DFT results

- Ga4Pd3IrSr2 (space group P-4m2): r2SCAN meta-GGA formation energy -0.7 eV/atom
- NaRb3Cs4Br8 (space group R-3m): r²SCAN+rVV10 formation energy -2.0 eV/atom
- TlLiFr2Br6 (space group Fm-3m): r²SCAN+rVV10 formation energy -1.4 eV/atom
- Na4ScIn3Si8O24 (space group C2): r2SCAN meta-GGA formation energy -2.8 eV/atom
- CuUGe (space group P-6m2): r2SCAN meta-GGA formation energy -0.3 eV/atom
- ZrNbTe3 (space group C2/m): r²SCAN+rVV10 formation energy -0.8 eV/atom
- IrLaCa2O6 (space group P21/c): r2SCAN meta-GGA formation energy -2.5 eV/atom
- EuSeO3 (space group Pnma): r2SCAN meta-GGA formation energy -2.0 eV/atom